Calculated properties

[hybrid DFT (HSE06)] O-vacancy defect near the interface of an amorphous La2O3 film on amorphous SiO2, a-La2O3 side, 2.2 Å from interface 2, site with 4 La nearest neighbors (remark: one site in one model; a metastable level; the glass itself may hold the carrier; not converged with the cell's size; a lower structure may be missing; this method missed its lab check): ε(+2/0) − E_VBM, a-La2O3 = 3.87 eV